A Zn atom (with a share of the trapped electrons; neighbours O at 1.94, 1.97 and 2.35 Å; nearest metal Ga at 2.39 Å; 3.24 Å from the defect) at an O vacancy holding one H (charge -1; as H on metal; the missing O was bonded to 1 In and 3 Zn; nearest metals Zn at 2.0 Å, Zn at 2.2 Å, In at 2.2 Å, Zn at 2.4 Å and Zn at 3.2 Å) in amorphous In-Ga-Zn oxide (In:Ga:Zn = 2:1:3) was studied in LAK on r2SCAN geometries (remark: such values missed their lab check; a learned potential made the glass; it may ionize in a larger cell; metals trap two of the electrons, and in HSE06 such forms are almost never as stable as charge +1), where its quadrupole coupling C_Q of ⁶⁷Zn equals 28.6 MHz and its field-gradient asymmetry η equals 0.63.
A Zn atom (neighbours O at 1.95, 1.97, 2.03 and 2.07 Å; nearest metal Zn at 2.88 Å; 2.66 Å from the defect) at interstitial H (charge +1; as a hydroxyl; nearest metals In at 2.6 Å, Zn at 2.7 Å, In at 2.7 Å, Ga at 2.7 Å and In at 3.0 Å) in amorphous InGaZnO_x (In/Ga/Zn molar ratio 2/1/2) was studied in HSE06 on r2SCAN geometries (remark: such values missed their lab check; a learned potential made the glass), where its quadrupole coupling C_Q of ⁶⁷Zn equals 31.0 MHz and its field-gradient asymmetry η equals 0.69.
Within LAK on r2SCAN geometries, a Zn atom (bonded to 4 O; 3.22 Å from the defect) at an O vacancy (charge 0; the missing O was bonded to 1 Ga and 3 Zn; nearest metals Zn at 1.5 Å, Zn at 1.6 Å, Zn at 1.6 Å, Ga at 2.6 Å and Zn at 3.2 Å) in a-GaZnO (Ga:Zn = 1:5) (remark: such values missed their lab check; a learned potential made the glass) is found to have a quadrupole coupling C_Q of ⁶⁷Zn of 39.4 MHz.
A Zn atom (bonded to 5 O; to 4 O without the defect; 2.14 Å from the defect) at an O vacancy (charge +2; the missing O was bonded to 2 In and 2 Zn; nearest metals Zn at 2.1 Å, Zn at 2.3 Å, In at 2.4 Å, In at 2.4 Å and Zn at 2.8 Å) in a-InZnO (In:Zn = 1:2) was studied in HSE06 on r2SCAN geometries (remark: such values missed their lab check; a learned potential made the glass; includes a lasting rearrangement of the glass), where its quadrupole coupling C_Q of ⁶⁷Zn equals 21.0 MHz.
A Zn atom (bonded to 4 O; 3.32 Å from the defect) at an O vacancy with one H 3.7 Å away (charge -1; as H on metal; the missing O was bonded to 1 Ga and 3 Zn; the metals nearest to the vacant site are Ga at 1.3 Å, Ga at 1.7 Å, Zn at 2.3 Å, Zn at 3.3 Å and Zn at 3.4 Å) in amorphous InGaZnO_x (In/Ga/Zn molar ratio 1/3/6) was studied in r2SCAN (remark: such values missed their lab check; a learned potential made the glass; metals trap two of the electrons, and in HSE06 such forms are almost never as stable as charge +1), where its quadrupole coupling C_Q of ⁶⁷Zn equals 10.7 MHz and its field-gradient asymmetry η equals 0.45.
Within LAK on r2SCAN geometries, a Zn atom (bonded to 4 O and 1 H; to 4 O without the defect; 1.90 Å from the defect) at interstitial H (charge -1; as H on metal; nearest metals Zn at 1.7 Å, Zn at 1.8 Å, Zn at 1.9 Å, Zn at 2.6 Å and Zn at 3.3 Å) in a-GaZnO (Ga:Zn = 1:2) (remark: such values missed their lab check; a learned potential made the glass; usually not the lowest form at this charge) is found to have a quadrupole coupling C_Q of ⁶⁷Zn of 14.6 MHz.
Within LAK on r2SCAN geometries, a Zn atom (bonded to 3 O; to 4 O without the defect; 2.26 Å from the defect) at an O vacancy holding one H (charge -1; as H on metal; the missing O was bonded to 1 In and 3 Zn; nearest metals Zn at 1.5 Å, Zn at 1.9 Å, In at 2.2 Å, Zn at 2.7 Å and Zn at 2.9 Å) in a-InZnO (In:Zn = 1:3) (remark: such values missed their lab check; a learned potential made the glass; it may ionize in a larger cell; metals trap two of the electrons, and in HSE06 such forms are almost never as stable as charge +1) is found to have a quadrupole coupling C_Q of ⁶⁷Zn of 46.0 MHz.
A Zn atom (neighbours O at 1.91 and 1.93 Å; H at 1.64 Å; nearest metal Zn at 2.57 Å; 1.64 Å from the defect) at an O vacancy with one H 2.9 Å away (charge -1; as H on metal; the missing O was bonded to 4 Zn; the metals nearest to the vacant site are Zn at 1.1 Å, Zn at 1.6 Å, Zn at 2.2 Å, Zn at 3.2 Å and Zn at 3.3 Å) in amorphous InGaZnO_x (In/Ga/Zn molar ratio 1/1/4) was studied in r2SCAN (remark: such values missed their lab check; a learned potential made the glass; metals trap two of the electrons, and in HSE06 such forms are almost never as stable as charge +1; includes a lasting rearrangement of the glass), where its quadrupole coupling C_Q of ⁶⁷Zn equals 33.2 MHz and its field-gradient asymmetry η equals 0.06.
A Zn atom (bonded to 4 O; 3.45 Å from the defect) at an O vacancy holding one H (charge +1; as H on metal; the missing O was bonded to 3 In; nearest metals In at 2.1 Å, In at 2.3 Å, In at 2.5 Å, Zn at 3.4 Å and In at 3.5 Å) in amorphous In-Ga-Zn oxide (In:Ga:Zn = 5:1:6) was studied in HSE06 on r2SCAN geometries (remark: such values missed their lab check; a learned potential made the glass), where its quadrupole coupling C_Q of ⁶⁷Zn equals 19.0 MHz.
Within r2SCAN, a Zn atom (bonded to 5 O at 1.89 to 2.44 Å) in a-GaZnO (Ga:Zn = 5:1) (defect-free, quenched sample 3) (remark: such values missed their lab check; a learned potential made the glass) is found to have a quadrupole coupling C_Q of ⁶⁷Zn of -28.1 MHz and a field-gradient asymmetry η of 0.81.
Within HSE06 on r2SCAN geometries, a Zn atom (neighbours O at 1.83, 1.89 and 1.94 Å; nearest metal Zn at 2.65 Å; 2.32 Å from the defect) at an O vacancy (charge +2; the missing O was bonded to 2 In and 2 Zn; nearest metals Zn at 2.3 Å, Zn at 2.4 Å, In at 2.4 Å, In at 2.7 Å and Zn at 2.9 Å) in amorphous In-Zn oxide (In:Zn = 1:5) (remark: such values missed their lab check; a learned potential made the glass) is found to have a quadrupole coupling C_Q of ⁶⁷Zn of 55.1 MHz and a field-gradient asymmetry η of 0.52.
A Zn atom (with a share of the trapped electrons; neighbours O at 1.96 and 2.08 Å; nearest metal Zn at 2.31 Å; 3.88 Å from the defect) at interstitial H (charge -1; as a hydroxyl; nearest metals Ga at 2.5 Å, Zn at 2.5 Å, Zn at 2.5 Å, Zn at 2.6 Å and Ga at 2.7 Å) in a-GaZnO (Ga:Zn = 2:1) was studied in HSE06 on r2SCAN geometries (remark: such values missed their lab check; a learned potential made the glass; metals trap two of the electrons; includes a lasting rearrangement of the glass; the sign means little, as η is near 1), where its quadrupole coupling C_Q of ⁶⁷Zn equals 35.3 MHz and its field-gradient asymmetry η equals 0.90.